Relaxed structures from a DFT study of S on O's site near the interface of amorphous Al2O3 on monolayer MoS2

They can include metastable forms and reference structures, such as a clean host or a free molecule. Learned potentials proposed many of the starting structures, and made any amorphous part.

A periodic cell (Al120H16Mo32O187S65), relaxed in HSE06+D3(BJ):
420
Lattice="12.6898 10.9897 0 -12.6898 10.9897 0 0 0 19.6064" pbc="T T T"
S 0.359 7.288 1.549
S -5.991 12.788 1.548
S -4.411 15.533 1.543
S -1.225 15.532 1.54
S -2.832 18.294 1.54
S 0.363 18.283 1.525
S 3.54 18.27 1.546
S 0.333 1.815 1.617
S -4.405 4.542 1.554
S -1.224 4.544 1.56
S 1.931 4.539 1.584
S 5.107 4.541 1.555
S -5.99 7.286 1.558
S -2.824 7.297 1.556
S 3.533 7.28 1.559
S 6.692 7.29 1.558
S -10.726 10.033 1.565
S -7.567 10.033 1.552
S -4.404 10.033 1.555
S -1.256 10.036 1.571
S 1.96 10.026 1.579
S 5.118 10.032 1.56
S 8.28 10.038 1.556
S 11.429 10.043 1.564
S -9.155 12.792 1.555
S -2.818 12.784 1.554
S 0.334 12.799 1.61
S 3.536 12.787 1.557
S 6.698 12.786 1.555
S 9.87 12.787 1.564
S 1.935 15.525 1.571
S 5.113 15.528 1.553
Mo -2.817 3.637 3.097
Mo 0.348 3.644 3.132
Mo 3.529 3.626 3.103
Mo -4.405 6.371 3.092
Mo -1.23 6.379 3.086
Mo 1.943 6.377 3.099
Mo 5.113 6.366 3.1
Mo -9.146 9.106 3.088
Mo -5.985 9.121 3.096
Mo -2.825 9.125 3.106
Mo 0.34 9.116 3.09
Mo 3.543 9.106 3.101
Mo 6.703 9.121 3.099
Mo 9.863 9.125 3.099
Mo -10.741 11.877 3.091
Mo -7.573 11.868 3.088
Mo -4.41 11.868 3.086
Mo -1.241 11.864 3.107
Mo 1.947 11.877 3.094
Mo 5.115 11.868 3.095
Mo 8.279 11.868 3.094
Mo 11.448 11.863 3.11
Mo -5.992 14.617 3.09
Mo -2.818 14.629 3.081
Mo 0.348 14.634 3.118
Mo 3.529 14.615 3.098
Mo 6.698 14.616 3.096
Mo -4.406 17.362 3.082
Mo -1.231 17.376 3.058
Mo 1.944 17.368 3.08
Mo 5.114 17.355 3.095
Mo 0.341 20.107 3.072
S 0.357 1.792 4.646
S -4.405 4.542 4.636
S 5.118 4.535 4.639
S -1.244 4.574 4.633
S -5.99 7.287 4.633
S -2.815 7.289 4.628
S 0.352 7.292 4.63
S 3.531 7.281 4.643
S 6.705 7.284 4.633
S -10.756 10.018 4.581
S -7.573 10.038 4.63
S -4.408 10.045 4.64
S -1.234 10.034 4.642
S 1.933 10.026 4.596
S 5.119 10.038 4.638
S 8.284 10.039 4.642
S 11.46 10.026 4.634
S -9.152 12.776 4.624
S -5.991 12.785 4.629
S -2.828 12.8 4.616
S 0.355 12.79 4.641
S 3.533 12.781 4.626
S 6.697 12.785 4.636
S 9.862 12.793 4.628
S -4.402 15.533 4.625
S 1.945 15.549 4.637
S 5.114 15.527 4.636
S -1.246 15.578 4.605
S -2.812 18.275 4.614
S 0.351 18.281 4.607
S 3.527 18.271 4.63
S 1.95 4.555 4.652
H -10.678 10.63 6.593
H 2.006 10.641 6.631
H -4.287 6.948 6.788
H -4.245 17.923 6.822
H -3.661 12.842 6.99
H 9.078 12.852 7.045
O -1.045 14.359 7.104
O -1.254 3.488 7.323
H -9.426 13.296 7.347
O 2.299 2.614 7.382
H 3.217 13.287 7.373
O 2.255 13.607 7.407
O -10.374 10.886 7.473
O 2.301 10.893 7.515
O -0.996 17.599 7.62
O -0.988 6.54 7.712
O -4.118 6.867 7.733
O -2.077 9.105 7.689
O -2.088 20.131 7.675
O -0.297 0.632 7.824
O -0.318 11.589 7.819
O -3.213 12.664 7.815
O -7.908 13.018 7.793
O 4.744 13.028 7.795
O -4.103 17.872 7.774
O 0.797 8.862 7.889
O 9.491 12.594 7.87
Al -0.67 15.851 7.87
O 0.795 19.87 7.862
O 6.686 15.544 8.02
O -6.006 15.559 8.034
O 1.085 16.315 7.999
Al -0.629 4.85 8.136
O 3.908 4.776 8.122
O 1.125 5.316 8.077
Al -1.402 13.017 8.13
O 3.926 15.81 8.058
Al 1.376 1.3 8.242
Al -1.407 2.01 8.163
Al -2.401 7.515 8.213
Al -0.642 9.852 8.243
Al -0.641 20.858 8.218
Al 0.81 7.11 8.32
Al 1.324 12.285 8.277
Al 0.771 18.114 8.284
O 2.769 18.548 8.308
Al -2.402 18.552 8.258
O 2.775 7.554 8.354
O -8.076 9.89 8.42
O 4.591 9.886 8.442
Al -7.379 14.582 8.424
Al 5.298 14.591 8.404
Al 2.291 15.107 8.384
Al 2.265 4.043 8.482
Al -10.14 9.356 8.467
Al 2.541 9.353 8.5
Al -5.52 6.065 8.624
O -7.021 7.134 8.595
O 5.664 7.129 8.608
Al -5.51 17.059 8.649
Al -7.446 11.592 8.7
Al 5.197 11.593 8.696
Al 4.013 6.398 8.788
Al 4.014 17.42 8.768
O -5.782 12.053 9.144
O 6.866 12.054 9.126
O 0.527 2.74 9.22
O 0.441 13.626 9.289
Al -7.136 8.726 9.379
Al 5.553 8.719 9.388
Al -4.016 12.371 9.417
Al 8.591 12.368 9.41
O -10.308 12.074 9.682
O 2.352 12.101 9.712
O -1.964 12.742 9.841
S -1.757 15.667 9.768
O -1.806 1.901 9.916
O -1.08 4.785 9.862
O -2.54 7.184 9.913
O 0.269 7.275 10.018
O -0.605 9.896 10.041
O 0.272 18.285 9.988
O -2.561 18.405 9.996
O -0.605 20.895 10.006
O -3.361 10.883 10.149
O 2.68 14.821 10.077
O 2.679 3.733 10.163
O -10.484 9.634 10.231
O 9.389 11 10.193
O -7.373 14.36 10.212
O 5.288 14.382 10.198
O -5.05 6.167 10.326
O -5.794 9.305 10.29
O 6.904 9.343 10.275
O 2.177 9.656 10.26
O -5.059 17.198 10.354
O 3.758 6.13 10.54
O -7.785 11.514 10.501
O 4.88 11.544 10.495
O 3.747 17.157 10.522
Al 1.723 13.484 10.623
O 8.057 13.541 10.638
Al 1.654 2.373 10.659
Al -0.863 3.221 10.677
O -4.607 13.498 10.68
Al -1.124 6.353 10.758
Al -1.612 11.148 10.8
Al 11.245 11.255 10.81
Al -0.868 13.822 10.802
O -8.038 8.568 10.882
O 4.661 8.559 10.899
Al 0.612 8.801 10.92
Al -9.512 11.121 10.944
Al -6.41 12.881 10.863
Al 6.241 12.9 10.859
Al -1.16 17.589 10.903
Al 0.633 19.823 10.872
Al 3.16 11.133 10.951
Al 4.046 4.416 11.119
Al -4.461 10.034 11.15
Al 8.252 10.09 11.121
Al 4.048 15.455 11.102
Al -3.708 7.104 11.332
O 0.152 0.953 11.384
Al -3.758 18.154 11.385
O -0.195 12.113 11.452
Al 3.458 7.519 11.642
Al 3.439 18.549 11.633
Al -7.04 9.93 11.748
Al 5.652 9.942 11.748
O 0.541 3.241 11.838
Al -5.808 5.588 11.795
O 0.597 14.255 11.83
Al -5.819 16.573 11.805
O -3.491 8.776 11.882
O -2.089 3.483 12.031
O 9.141 8.848 11.957
O -5.62 11.13 12.022
O 7.068 11.168 11.994
O -2.413 6.175 12.1
O 1.797 7.897 12.132
O -10.049 12.638 12.148
O 2.597 12.647 12.119
Al -3.817 14.061 12.111
Al 8.88 14.086 12.065
O 1.773 18.932 12.134
O -2.063 14.302 12.2
O -2.47 17.219 12.195
O -0.671 19.284 12.226
O 5.353 4.938 12.307
O -0.087 5.677 12.251
O -0.598 8.405 12.33
O 5.354 15.958 12.296
O -0.11 16.674 12.252
O -8.752 10.337 12.422
O 3.939 10.362 12.416
O -2.117 10.78 12.523
O 10.703 10.797 12.498
O 2.909 4.357 12.641
O -6.785 13.247 12.623
O 5.896 13.261 12.616
O 2.925 15.336 12.611
O -4.941 15.282 12.686
O 7.739 15.271 12.676
O -4.905 6.757 12.752
O 7.731 6.776 12.782
Al 0.781 1.54 12.908
Al 0.743 12.567 12.893
Al 1.04 4.418 13.097
Al -1.706 4.896 13.088
Al 0.494 7.141 13.129
Al -2.1 9.083 13.077
Al 1.037 15.421 13.097
Al -1.717 15.86 13.074
Al 0.508 18.119 13.128
Al -2.087 20.083 13.07
O -6.456 8.994 13.182
O 6.224 9.018 13.182
O -3.891 12.748 13.246
O 8.858 12.757 13.19
O 4.042 7.108 13.32
O 4.031 18.116 13.303
Al -5.605 12.205 13.63
Al 7.113 12.221 13.603
Al -9.459 13.68 13.618
Al 3.221 13.681 13.606
O 1.399 11.016 13.709
Al -2.353 12.049 13.695
Al 10.36 12.015 13.69
Al -6.577 14.773 13.691
Al 6.116 14.782 13.68
O -11.256 11.011 13.769
Al -9.521 10.821 13.863
Al 3.138 10.809 13.85
Al 3.424 5.566 14.01
Al 3.446 16.559 13.984
O -0.659 1.535 14.077
O 1.504 2.841 14.136
Al -4.541 5.685 14.105
O 1.595 5.861 14.134
O -0.661 12.51 14.114
O 1.502 13.841 14.134
Al -4.542 16.669 14.107
O 1.622 16.856 14.098
Al -7.758 8.387 14.157
Al 4.93 8.387 14.153
O -0.474 4.329 14.305
O -3.018 4.754 14.298
O -0.466 15.331 14.312
O -3.021 15.735 14.312
O 4.362 3.86 14.482
O -3.203 8.603 14.493
O 9.509 8.596 14.5
O 4.365 14.846 14.469
O 3.738 12.261 14.64
O -0.526 18.129 14.645
O -0.561 7.13 14.653
Al 7.504 9.123 14.734
O -8.926 12.268 14.661
Al -5.185 9.122 14.758
O -5.738 10.872 14.811
O 6.987 10.886 14.781
O -5.822 13.571 14.834
O 6.908 13.581 14.805
O -6.098 16.197 14.811
O 6.59 16.208 14.797
O -0.941 20.7 14.828
O -9.012 9.485 14.916
O 3.668 9.482 14.901
O -0.963 9.726 14.869
Al -12.414 10.931 15.071
Al 0.26 10.952 15.05
O -2.871 11.408 15.21
O 9.821 11.389 15.194
Al -0.072 2.815 15.378
Al -0.074 13.807 15.391
O -6.642 8.22 15.487
O 6.048 8.231 15.481
Al 0.081 5.629 15.656
O -4.187 6.517 15.719
Al 0.071 16.616 15.663
O -4.192 17.51 15.722
O 3.675 5.838 15.806
Al -2.542 7.119 15.759
O 3.685 16.834 15.783
Al -2.552 18.114 15.752
Al -2.752 4.33 16.025
Al -0.123 8.364 15.962
Al -2.633 9.786 16.016
Al 10.051 9.773 16.013
Al -2.754 15.322 16.034
Al -0.112 19.341 15.961
O 1.171 9.618 16.134
O 0.521 1.269 16.24
O -1.863 2.798 16.217
Al 4.463 4.309 16.241
O 0.545 12.262 16.238
O -1.856 13.797 16.241
Al 4.454 15.299 16.234
O 1.164 20.602 16.17
O -1.655 5.659 16.385
O -4.417 9.605 16.421
O 8.269 9.6 16.407
Al -8.577 12.405 16.409
Al 4.108 12.399 16.384
O -1.657 16.661 16.38
O 0.702 4.099 16.47
Al -9.794 9.509 16.489
Al 2.894 9.505 16.478
O 0.702 15.092 16.479
Al -5.565 5.476 16.581
O 0.996 6.991 16.601
Al -5.596 10.988 16.642
Al 7.095 10.987 16.619
Al -5.64 13.716 16.59
Al 7.055 13.716 16.565
Al -5.564 16.466 16.588
O 1.003 17.967 16.601
Al -2.809 12.368 16.673
Al 9.88 12.362 16.656
O -1.746 19.33 16.745
O 3.392 2.994 16.814
O -4.322 4.098 16.771
O -1.756 8.339 16.755
O 3.389 13.975 16.795
O -4.322 15.09 16.786
O -6.929 12.274 16.898
O 5.763 12.276 16.852
O 5.939 15.045 17.034
Al 2.665 6.595 17.091
O -4.501 12.403 17.135
O 8.19 12.4 17.115
O -6.75 15.051 17.059
Al 2.677 17.579 17.076
Al -7.092 8.049 17.174
Al 5.599 8.056 17.168
O -9.663 11.169 17.191
O 3.039 11.163 17.183
O -9.028 8.121 17.293
O 3.662 8.125 17.289
O -2.093 10.968 17.475
O 10.597 10.962 17.456
Al 2.004 3.808 17.599
Al 2.01 14.789 17.595
O -6.343 6.62 17.652
O 6.349 6.63 17.652
O -6.705 9.747 17.694
O 5.985 9.759 17.68
Al -11.309 11.764 17.664
Al 1.395 11.759 17.661
H -1.317 10.83 18.044
H 11.371 10.833 18.032
O 2.643 5.276 18.191
O 2.68 16.251 18.166
H -7.205 10.177 18.391
H 5.476 10.194 18.367
O 1.555 2.349 18.544
O 1.572 13.332 18.546
O 0.362 10.808 18.646
O -12.347 10.829 18.662
H 0.642 10.092 19.211
H 0.605 21.053 19.165
H 1.013 2.361 19.349
H 1.025 13.343 19.348
